r²SCAN predicts that a dilute Cr impurity in W7Hf [Im-3m, No. 229] has a heat of solution of Cr on W's site of 0.63 eV, a heat of solution of Cr on W's site at saturation of 0.63 eV and a change of volume by one atom of Cr on W's site of -3.6 Å³.